DFT (r2SCAN) gives Sr₂MgMoO₆ double perovskite [P2₁/c] (at 300 K) a 50% thermal conductivity accumulation frequency of 86 cm⁻¹ and a 90% thermal conductivity accumulation frequency of 363 cm⁻¹.
r2SCAN+rVV10 gives LiOH·H₂O [C2/m] (at 300 K) a 50% thermal conductivity accumulation frequency of 97 cm⁻¹ and a 90% thermal conductivity accumulation frequency of 228 cm⁻¹.